{"formula": "cubic molybdenum iron nitride Mo3Fe2N", "sg": "P4132", "xc": "r²SCAN", "average Bader volume of Mo [Å3]": 13.9, "average Bader volume of Fe [Å3]": 12.4, "average Bader volume of N [Å3]": 8.5}